DFT results

LaScAl2O6 [P4/mmm], at 6 GPa; HSE06; theoretical energy band gap: 3.50 eV
Mg2SnSiN4 [I-4, No. 82], -2% uniaxial strain parallel to [001]; HSE06@PBE; theoretical energy band gap: 3.38 eV
C18H10Se4 [P-1, No. 2], in the unit cell of C18H10Te4; B3PW91; theoretical energy band gap: 1.28 eV
CsKTeSe [P3m1, No. 156], +1.2% uniaxial strain parallel to [11-20]; SCAN; theoretical energy band gap: 0.95 eV